First-principles data

crystal; system; theory; remark; IR intensity per cell from the dynamic dipole normal to the surface [km/mol]
amorphous SiO2 surface model (OH coverage = 4.1 nm⁻²); band of the rock of SiH3 bonded to O (2 modes per cell) at the reacting site after the step O-H* + SiH3(NiPr2) → O-SiH3* + HNiPr2, supercell cross-section 1.5 nm²; DFT-PBEsol; "not checked against measurements; one small patch, and a learned potential made the glass; the product may have lower forms; less sure, as it couples to atoms that were held"; 26